With DFT (PBEsol), we obtain for orthorhombic Ni3Fe2Cu3 (Cmmm) (remark: doubtful: the cell and its end members may not have kept one structure) an energy of mixing from Ni3Cu5 and Ni3Fe5 in the Cmmm structure of 57.79 meV/atom.